First-principles data

[r²SCAN] CuBe2GaSe4 (space group I-42m): energy above hull = 26 meV/atom, cohesive energy = 3.79 eV/atom, density = 5.00 g/cm³
[r²SCAN] ordered AlSb0.125As0.875 (space group F-43m): band gap's slope at 300 K (by vibrations at a fixed lattice) = -0.37 meV/K, band gap's zero point shift (by vibrations at a fixed lattice) = -76 meV, band gap's shift at 300 K (by vibrations at a fixed lattice) = -152 meV
[r²SCAN] BaPt4As6 (space group C2/c), at 300 K: lattice thermal conductivity (a) = 9.1 W/(m K), lattice thermal conductivity (b) = 9.8 W/(m K), lattice thermal conductivity (c) = 8.3 W/(m K)
[r²SCAN + SOC] LiAg3O2 (space group Ibam), conduction electrons (remark: The undoped crystal's own electrons and holes change the coefficient by 10 μV/K or more up to 10¹⁸ per cm³ at 900 K, and the second set's often at heavier doping and lower temperature too. Those values hang on the gap, and on giving electrons and holes the same relaxation time. r2SCAN usually makes a gap too narrow. HSE06 gives these bands a gap of 1.83 eV): Seebeck coefficient at 900 K (doping 1e+18 per cm³) = -550 μV/K, Seebeck coefficient at 900 K (doping 1e+19 per cm³) = -451 μV/K, Seebeck coefficient at 900 K (doping 1e+20 per cm³) = -258 μV/K, Seebeck coefficient at 900 K (doping 1e+21 per cm³) = -97 μV/K
[r²SCAN] MgZnGeO4 (space group P4_122), T = 600 K: lattice thermal conductivity (a) = 5.8 W/(m K), lattice thermal conductivity (b) = 5.8 W/(m K), lattice thermal conductivity (c) = 6.2 W/(m K)
[r²SCAN + SOC] ordered GeSe0.5S0.5 (space group P2_1/m), p-type carriers (remark: The undoped crystal's own electrons and holes change the coefficient by 10 μV/K or more up to 10¹⁸ per cm³ at 900 K, and the second set's often at heavier doping and lower temperature too. Those values hang on the gap, and on giving electrons and holes the same relaxation time. r2SCAN usually makes a gap too narrow. HSE06 gives these bands a gap of 1.52 eV): Seebeck coefficient at 600 K (doping 1e+18 per cm³) = 649 μV/K, Seebeck coefficient at 600 K (doping 1e+19 per cm³) = 452 μV/K, Seebeck coefficient at 600 K (doping 1e+20 per cm³) = 263 μV/K, Seebeck coefficient at 600 K (doping 1e+21 per cm³) = 102 μV/K
[r²SCAN] Li3CeSb2 (space group P-3m1), T = 600 K: frequency below which heat is carried in 100 nm grains (50%) = 51 cm-1, frequency below which heat is carried in 100 nm grains (90%) = 95 cm-1
[r²SCAN+U] PrCrO3 (space group Pnma): highest phonon frequency = 727 cm-1, mean phonon frequency = 350 cm-1, Debye temperature of the mean phonon frequency = 672 K, widest phonon gap = 94 cm-1, zero point energy = 65.2 meV/atom, isochoric specific heat at 298 K = 0.400 J/(g K)